Computed values

When a Ga atom (with a share of the trapped electrons; neighbours O at 1.89, 1.89 and 1.95 Å; nearest metal Zn at 2.53 Å; 1.45 Å from the defect) at an O vacancy (charge 0; the missing O was bonded to 1 In, 1 Ga and 2 Zn; nearest metals Ga at 1.5 Å, Zn at 1.8 Å, In at 2.3 Å, Zn at 2.6 Å and Ga at 3.4 Å) in non-crystalline InGaZnO₄ formed by cooling at 270 kelvin per picosecond is calculated with LAK ΔSCF on r2SCAN geometries (remark: not checked against measurements; a learned potential made the glass; the structure isn't a minimum in HSE06; includes a lasting rearrangement of the glass), the core-electron binding energy shift ΔCEBE of Ga 2p from the Ga mean in the defect-free film is -0.91 eV.